{"formula": "α-Al₂O₃", "sg": "R3̄c, no. 167", "case": "complex formed by Ga incorporated on the Al sublattice and H in an interstitial position, net magnetization 1 μB (q = -2), 0 μB (q = -3), metastable geometry for q = -2", "xc": "r²SCAN", "remark": "it has rearranged away from the named sites; the pair isn't bound at some charges; such values missed their lab check", "free-to-bound emission linewidth at 0 K (hole capture in charge state -3) [eV]": 0.79}
{"formula": "rutile SnO2", "sg": "P42/mnm", "case": "Ag on Sn's site, net spin 1 μB at charge 0 and 2 μB at charge -1", "xc": "r²SCAN", "mass-weighted atomic displacement between the relaxed 0 and -1 charge states [amu^½ Å]": 1.39, "largest atomic displacement between the 0 and -1 charge states [Å]": 0.10}